Computed values

r²SCAN gives the (001) surface of CaSc2O4 [Pnma] (ending in O over O and Ca) a displacement of surface oxygen atoms away from the middle of the slab of -0.14 Å.
r²SCAN+rVV10 gives the C12H14O16Zn3(100) surface [P-1] (top layer ZnO, then H) a displacement of surface oxygen atoms away from the middle of the slab of -0.11 Å and a displacement of surface zinc atoms away from the middle of the slab of -0.59 Å.
r²SCAN predicts that the (20-1) surface of Ca2WO5 [C2] (ending in Ca over O) has a displacement of surface calcium atoms away from the middle of the slab of -0.53 Å.
r²SCAN gives the EuBi2O4Br(114) surface [P4/mmm] (top layer BiO2, then EuBr) a displacement of surface bismuth atoms away from the middle of the slab of 0.00 Å and a displacement of surface oxygen atoms away from the middle of the slab of -0.13 Å.
r²SCAN predicts that the tetragonal Ruddlesden-Popper Sr3Hf2O7(001) surface (top layer O, then Sr) has a displacement of surface oxygen atoms away from the middle of the slab of -0.01 Å.
r²SCAN predicts that the (10-11) surface of BaCa2Mg9 [R-3m] (ending in half a plane of Ba over Mg) has a displacement of surface barium atoms away from the middle of the slab of -0.12 Å.
r²SCAN gives the (0001) surface of Sr2Pd3Ge [R-3m] (ending in half a plane of Ge over Sr) a displacement of surface germanium atoms away from the middle of the slab of -0.40 Å.
r²SCAN+rVV10 predicts that the AgCSO3F3(0001) surface [R-3] (top layer 3 F, then C) has a displacement of surface fluorine atoms away from the middle of the slab of 0.01 Å.
r²SCAN gives the Ir2Si(001) surface [Pnma] (top layer Ir, then Si) a displacement of surface iridium atoms away from the middle of the slab of -0.18 Å.
r²SCAN gives the ZrHg3(111) surface [Pm-3m] (top layer ZrHg3, then ZrHg3) a displacement of surface mercury atoms away from the middle of the slab of 0.21 Å and a displacement of surface zirconium atoms away from the middle of the slab of -0.37 Å.
r²SCAN gives the CaPdIn2(001) surface [Cmcm] (top layer In, then CaPd) a displacement of surface indium atoms away from the middle of the slab of -0.05 Å.
r²SCAN gives the RbScO2(0001) surface [R-3m] (top layer half a layer of Rb, then O) (remark: The ionisation energy lies outside the usual range, so it may be wrong) a displacement of surface rubidium atoms away from the middle of the slab of -0.29 Å.
r²SCAN predicts that the (0001) surface of ZnPtSbO6 [P-31c] (ending in half a plane of Zn over 3 O) has a displacement of surface zinc atoms away from the middle of the slab of -1.16 Å.
r²SCAN+U gives the BiCo2BP2O10(010) surface [P21/m] (top layer half a layer of O, then half a layer of O, P, Co, O, O, BiBO2, O, O, Co, P and 2 O) a displacement of surface oxygen atoms away from the middle of the slab of 0.03 Å.
r²SCAN+rVV10 gives the Sr2N(0001) surface [R-3m] (top layer Sr, then N) a displacement of surface strontium atoms away from the middle of the slab of -0.07 Å.
r²SCAN gives the Sc6CP2Se3(11-2) surface [C2/m] (top layer Sc, then Sc4CP2Se3) a displacement of surface scandium atoms away from the middle of the slab of -0.36 Å.